Simulation summary

Within r²SCAN+rVV10, trigonal TlIn$_2$Bi$_2$ [No. 164] is found to have a total magnetic moment per atom of 0.00 μ_B/atom. monoclinic Sb(SO$_4$)Cl [No. 11] was studied in r2SCAN meta-GGA, where its total magnetic moment per atom equals 0.00 μ_B/atom. rhombohedral Ga$_2$ZrCl$_6$ [No. 148] was studied in rVV10, where its total magnetic moment per atom equals 0.00 μ_B/atom. Within r²SCAN+rVV10, tetragonal YAc$_3$Nb$_4$O$_{16}$ [No. 81] is found to have a total magnetic moment per atom of 0.00 μ_B/atom. ThPo [P-6m2] was studied in r²SCAN+rVV10, where its total magnetic moment per atom equals 0.00 μ_B/atom. Within r2SCAN meta-GGA, CaLa3H2 [R3m] is found to have a total magnetic moment per atom of 0.00 μ_B/atom. Within r²SCAN+rVV10, hexagonal K$_2$Mo$_3$As$_3$ [No. 187] is found to have a total magnetic moment per atom of 0.00 μ_B/atom. Within r2SCAN meta-GGA, monoclinic CuScAlO$_4$ [No. 8] is found to have a total magnetic moment per atom of 0.14 μ_B/atom. Within HSE06 hybrid DFT, trigonal CaPbTeO$_6$ [No. 149] is found to have a total magnetic moment per atom of 0.00 μ_B/atom. monoclinic KN$_3$ [No. 12] was studied in r2SCAN meta-GGA, where its total magnetic moment per atom equals 0.00 μ_B/atom. Within DFT (PBEsol), tetragonal NbB$_2$ [No. 141] is found to have a total magnetic moment per atom of 0.00 μ_B/atom. tetragonal SrCaPd$_2$H$_4$ [No. 123] was studied in r2SCAN meta-GGA, where its total magnetic moment per atom equals 0.00 μ_B/atom. Within DFT (PBEsol), monoclinic SrPbLaF$_7$ [No. 8] is found to have a total magnetic moment per atom of 0.00 μ_B/atom. Within HSE06 hybrid DFT, anatase HfO2 [I41/amd] is found to have a total magnetic moment per atom of 0.00 μ_B/atom. Within r²SCAN+rVV10, Sr5Au4Te3 [P-3m1] is found to have a total magnetic moment per atom of 0.00 μ_B/atom. Within r2SCAN meta-GGA, cubic HoMg [No. 221] (remark: 4f moments left out) is found to have a total magnetic moment per atom of 0.00 μ_B/atom.